{"formula": "bare RuAl(110)", "case": "C atom (bonded to 3 H and C; one of 2 alike) of intact adsorbed acetone, coverage 1.00 per nm²", "xc": "r²SCAN+rVV10", "shortest C-H bond distance [Å]": 1.09, "maximum C–H bond length [Å]": 1.10, "internuclear distance of the carbon-carbon bond [Å]": 1.51, "height above the topmost non-hydrogen atom of the adsorbate-free surface [Å]": 2.9}
{"formula": "amorphous Al2O3 with 7.2 OH per nm²", "case": "C atom (bonded to 3 H and C; 0.8 Å above the adsorbate-free surface's top heavy atom) of intact adsorbed acetylacetone (enol), coverage 0.90 per nm²", "xc": "r²SCAN+rVV10", "remark": "one small patch, and a learned potential made the glass; the surface is metastable, as it has a lower form", "shortest C-H bond distance [Å]": 1.09, "maximum C–H bond length [Å]": 1.10, "internuclear distance of the carbon-carbon bond [Å]": 1.48}
{"formula": "amorphous SiO2 with 4.1 OH per nm²", "case": "C atom (in C4H12N2Zr; bonded to 3 H and N; one of 4 alike) of the adsorbed product of the step O-H* + O-Zr(NMe2)3* → (O)2Zr(NMe2)2* + HNMe2 (earlier: Zr(NMe2)4 binds at O-H and loses NMe2 as HNMe2), coverage 0.69 per nm²", "xc": "r²SCAN+rVV10", "remark": "one small patch, and a learned potential made the glass; the surface is metastable, as it has a lower form; the product may have lower forms", "shortest C-H bond distance [Å]": 1.09, "maximum C–H bond length [Å]": 1.10, "length of the C–N bond [Å]": 1.44, "height above the topmost non-hydrogen atom of the adsorbate-free surface [Å]": 3.2}
{"formula": "hydroxylated monoclinic HfO₂(1̄11) surface (2.3 terminal OH/nm², 2.3 bridging OH/nm²)", "case": "C atom (bonded to 3 H and N; one of 2 alike) of intact adsorbed SiMe3(NMe2), surface coverage 0.76 nm⁻²", "xc": "r²SCAN+rVV10", "shortest C-H bond distance [Å]": 1.09, "maximum C–H bond length [Å]": 1.10, "length of the C–N bond [Å]": 1.49, "height above the topmost non-hydrogen atom of the adsorbate-free surface [Å]": 1.4}
{"formula": "pristine molybdenum (110) substrate", "case": "C atom (in C2H6Ga; bonded to 3 H and Ga, and to Mo of the surface) of the adsorbed product of the step GaMe3 → GaMe2* + Me*, surface coverage 0.89 nm⁻²", "xc": "r²SCAN+rVV10", "remark": "the product may have lower forms", "shortest C-H bond distance [Å]": 1.09, "maximum C–H bond length [Å]": 1.11, "length of the C–Ga bond [Å]": 2.05, "d(C–Mo_surf) [Å]": 2.62, "height above the topmost non-hydrogen atom of the adsorbate-free surface [Å]": 2.7}
{"formula": "Si(100)-(2×1) slab with one OH at the same end of every dimer in a row and one H at the opposite end", "case": "C atom (bonded to 3 H and O; one of 4 alike) of intact adsorbed Hf(OMe)4, surface coverage 0.85 nm⁻²", "xc": "r²SCAN+rVV10", "shortest C-H bond distance [Å]": 1.09, "maximum C–H bond length [Å]": 1.10, "length of the C–O bond [Å]": 1.42, "height above the topmost non-hydrogen atom of the adsorbate-free surface [Å]": 2.2}
{"formula": "Ir(111), with a quarter layer of O in fcc hollows (2×2)", "case": "C atom (bonded to 3 H and Si; one of 2 alike) of intact adsorbed SiMe2(NMe2)2, coverage 0.98 per nm²", "xc": "r²SCAN+rVV10", "shortest C-H bond distance [Å]": 1.09, "maximum C–H bond length [Å]": 1.10, "length of the C–Si bond [Å]": 1.85, "height above the topmost non-hydrogen atom of the adsorbate-free surface [Å]": 2.7}
{"formula": "bare amorphous InGaZnO4", "case": "C atom (in C6H15InN; bonded to 3 H and N; one of 2 alike) of reacted (3-dimethylaminopropyl)dimethylindium (split into C6H15InN (on O) and CH3 (on In)), coverage 0.86 per nm²", "xc": "r²SCAN+rVV10", "remark": "one small patch, and a learned potential made the glass; other products may be lower", "shortest C-H bond distance [Å]": 1.09, "maximum C–H bond length [Å]": 1.10, "length of the C–N bond [Å]": 1.47, "height above the topmost non-hydrogen atom of the adsorbate-free surface [Å]": 1.7}